First-principles data

La3YSc2Se3S3 (space group Cm)
functional: r2SCAN+SOC
volume: 23.4 Å³/atom

Rb₄ZnP₂ (space group R-3m)
functional: HSE06
volume: 38.9 Å³/atom

Sr₂CdP₂ (space group Cmc2₁)
functional: PET-MAD-S 1.6 (machine-learned potential)
volume: 27.0 Å³/atom

AuPt2Zn (space group P4/mmm)
functional: optB88-vdW
volume: 15.9 Å³/atom